crystal  space group  system  functional  remark  result
α-Al2O3  R-3c  Ga on Al's site next to La on Al's site, charge 0, atom: Ga with 6 O at 1.88 to 2.07 Å, part of the defect  PBEsol ΔSCF on r2SCAN geometries  such values missed their lab check, which had only other elements  Ga 2p XPS chemical shift vs. Ga on the Al site (q = 0) -0.12 eV
amorphous In-Ga oxide (In:Ga = 2:1)  -  Ga atom (with a share of the trapped electrons; neighbours O at 1.87, 1.92 and 1.92 Å; nearest metal In at 2.72 Å; 1.68 Å from the defect) at an O vacancy (charge 0; the missing O was bonded to 2 In and 1 Ga; nearest metals Ga at 1.7 Å, In at 1.9 Å, In at 2.4 Å, In at 3.0 Å and Ga at 3.1 Å)  HSE06 ΔSCF on r2SCAN geometries  not checked against measurements; a learned potential made the glass  Ga 2p chemical shift in binding energy, referenced to the average of all Ga sites in the defect-free film -0.44 eV
amorphous In-Ga-Zn oxide (In:Ga:Zn = 1:2:1)  -  Ga atom (neighbours O at 1.83, 1.86 and 1.92 Å; H at 1.54 Å; nearest metal In at 3.09 Å; 1.54 Å from the defect) at an O vacancy holding two H (charge 0; as two H on metals; the missing O was bonded to 2 Ga and 1 Zn; nearest metals Ga at 1.7 Å, Zn at 2.6 Å, Ga at 2.6 Å, Ga at 3.1 Å and Ga at 3.1 Å)  HSE06 ΔSCF on r2SCAN geometries  not checked against measurements; a learned potential made the glass; includes a lasting rearrangement of the glass  Ga 2p chemical shift in binding energy, referenced to the average of all Ga sites in the defect-free film 0.18 eV
amorphous mixed oxide of indium, gallium and zinc in the atomic proportions 1:4:1  -  Ga atom (neighbours O at 1.82, 1.82, 1.89 and 1.93 Å; nearest metal Ga at 2.99 Å; 2.37 Å from the defect) at interstitial H (charge +1; as a hydroxyl; nearest metals Ga at 2.3 Å, Ga at 2.4 Å, Ga at 2.7 Å, Ga at 3.0 Å and Ga at 3.0 Å)  r2SCAN ΔSCF  not checked against measurements; a learned potential made the glass; without the cell's charged background, about 0.2 eV higher per unit of positive charge  Ga 2p chemical shift in binding energy, referenced to the average of all Ga sites in the defect-free film 0.39 eV